First-principles data

Crystal, Space group, System, Method, Result
Pb4As, "I4/mmm, no. 139", +4.5% [100]/[001] shear strain, DFT-LDA, average DOS within approximately ±0.2 eV of the Fermi level 0.493 states/eV per atom; strain-induced change in total energy 3.497 meV atom⁻¹; stress in shear 0.965 GPa
Ru2AlNi, P2/m, at 5 GPa, DFT (PBE), average DOS within approximately ±0.2 eV of the Fermi level 1.101 states/eV per atom; average Fermi velocity 2.828 10⁵ m/s
WTeO, -, sheet, DFT (PBEsol), nearest-neighbor distance averaged over all atoms 2.240 Å; thickness between the outermost atoms 4.190 Å; lattice constant a 3.136 Å; b lattice parameter 5.146 Å; O-site bond length averaged over the 3 nearest neighbours 2.052 Å
ZrTaW4N6, "P3m1, no. 156", +0.5% (0001) biaxial strain, DFT (PBEsol), lattice strain perpendicular to the (0001) planes -0.460 %
Sc4AlGaN6, "C2/m, no. 12", -, SevenNet-l3i5 (machine-learned potential), E_form -1.48 eV/atom
tetragonal tungstic oxide, "P4/nmm, no. 129", -0.8% (001) biaxial strain, PET-MAD-S 1.6 (machine-learned potential), lowest zone-center optical phonon frequency (negative if imaginary) -102.4 cm⁻¹
In3AlN4, "R3m, no. 160", +1.6% (0001) biaxial strain, CHGNet 0.3.0+D3(BJ) (machine-learned potential), average volume per atom 14.6 Å³ per atom
ZnAl2P2I2, "R3m, no. 160", -, DFT-LDA, average DOS within approximately ±0.4 eV of the Fermi level 0.302 states/eV per atom